First-principles data

At the DFT-r2SCAN level, MnP-type NiSi with Al substituted on Si sites at the (111) twin boundary (substituting on the most open Si site, one solute atom per 1.14 nm²) (remark: not checked against measurements) shows a solute segregation energy, referenced to a substitutional site in bulk NiSi (negative values favour segregation) of 0.14 eV.